First-principles data

[r2SCAN+rVV10] Br6PaPd (space group C2/m): mean energy of the filled bromine 4p states measured from the valence band edge = -2.94 eV
[r2SCAN] AlNi12Pt3 (space group P4/mmm): E_form = -0.16 eV atom⁻¹
[r2SCAN] As2MnO2Ra2Zn2 (space group I4/mmm): maximum local spin magnetic moment μ_spin within a sphere = 4.03 μ_B
[r2SCAN] ErPd3S4 (space group Pm-3n): bulk modulus = 118 GPa